At the r2SCAN meta-GGA level, the (101) surface of YbRh2Ge2 (I4/mmm) (outermost layer Rh, subsurface Ge and, on the other side, outermost layer Yb, subsurface Rh) shows a surface energy averaged over both terminations of 1.67 J m⁻² and a half the trace of the mean surface stress tensor (tensile positive) of 0.7 N/m.
According to r2SCAN meta-GGA, the (100) surface of Sr2CoAuN (P4/mmm) (outermost layer SrCoN, subsurface SrAu and, on the other side, outermost layer SrAu, subsurface SrCoN) has a surface energy averaged over both terminations of 0.74 J m⁻² and a half the trace of the mean surface stress tensor (tensile positive) of 0.7 N/m.
According to r2SCAN meta-GGA, the (010) surface of EuAuIn4 (Cmcm) (outermost layer a half-occupied layer of In, subsurface In) has a surface energy averaged over both terminations of 0.71 J m⁻² and a half the trace of the mean surface stress tensor (tensile positive) of 0.9 N/m.
At the r²SCAN+rVV10 level, the (10-2) surface of YAlSe3 (Pm) (ending in Se over Y and Se and, on the other side, ending in Se over Al and Se) shows a surface energy averaged over both terminations of 0.53 J m⁻² and a half the trace of the mean surface stress tensor (tensile positive) of -0.1 N/m.
According to r2SCAN meta-GGA, the (001) surface of PrRe4Si2 (Cmmm) (outermost layer PrRe2, subsurface Re2Si2 and, on the other side, outermost layer Re2Si2, subsurface PrRe2) has a surface energy averaged over both terminations of 2.67 J m⁻² and a half the trace of the mean surface stress tensor (tensile positive) of 1.0 N/m.
At the r²SCAN+rVV10 level, the (001) surface of MgHg4Te5 (I-4m2) (ending in half a plane of Hg over Te, Hg, Te, Hg, Te and Hg and, on the other side, ending in half a plane of Hg over Te and Mg) shows a surface energy averaged over both terminations of 0.24 J m⁻² and a half the trace of the mean surface stress tensor (tensile positive) of 0.3 N/m.
According to r2SCAN meta-GGA, the (021) surface of Zr6GaC4 (Cmcm) (outermost layer Zr, subsurface C, C and ZrGa and, on the other side, outermost layer Zr, subsurface C, Zr, ZrC, Zr, Zr and ZrC) has a surface energy averaged over both terminations of 2.84 J m⁻² and a half the trace of the mean surface stress tensor (tensile positive) of 0.3 N/m.
At the r2SCAN meta-GGA level, the (010) surface of YRh3Si2 (Imma) (outermost layer Si, subsurface 2 Rh and, on the other side, outermost layer YRh, subsurface Si) shows a surface energy averaged over both terminations of 2.08 J m⁻² and a half the trace of the mean surface stress tensor (tensile positive) of 0.9 N/m.